{"compound": "Cl4 Fr2 Sn1", "space_group": "No. 139", "method": "r2SCAN", "mass density [g cm⁻³]": 4.286, "⟨dNN⟩ [Å]": 3.004, "lattice constant a [Å]": 5.560, "unit-cell edge length c [Å]": 17.71, "mean bond length between the Sn site and its 6 nearest neighbours [Å]": 2.795}
{"compound": "Se1 Ta2", "space_group": "No. 129", "method": "rVV10", "D(E) averaged from about 0.4 eV below to about 0.4 eV above EF [states/eV per atom]": 0.598}
{"compound": "CsZn4P2As", "space_group": "P4/mmm", "method": "HSE06", "volume per atom [Å^3/atom]": 23}
{"compound": "Sc2 Zn1 Zr1", "space_group": "No. 123", "method": "HSE12s+SOC", "D(E) averaged from about 0.2 eV below to about 0.2 eV above EF [states/eV per atom]": 0.743, "mean magnitude of the group velocity on the Fermi surface [10⁵ m/s]": 2.685}
{"compound": "Pd4Ni", "space_group": "I4/mmm", "method": "r2SCAN", "min. optical phonon freq. at Γ (imag. as negative) [cm^-1]": 71.24}
{"compound": "BaVZnF6", "space_group": "P312", "method": "WC", "volume per atom [Å^3/atom]": 16}
{"compound": "ScPt2Ga", "space_group": "P4/mmm", "method": "HSE12", "volume per atom [Å^3/atom]": 16}
{"compound": "Ba2 Cd2 Cu4 Hg1 Zn1", "space_group": "No. 21", "method": "r2SCAN", "D(E) averaged from about 0.4 eV below to about 0.4 eV above EF [states/eV per atom]": 0.515, "G_VRH [GPa]": 13.57, "polycrystalline Young's modulus (Hill) [GPa]": 37.45, "highest Gamma-point phonon wavenumber of the calculated cell [cm^-1]": 161.3, "mixing enthalpy with respect to I-4m2 BaCdCu2Zn and I-4m2 BaCdCu2Hg [meV/atom]": -2.326, "Hill-averaged Poisson ratio": 0.380}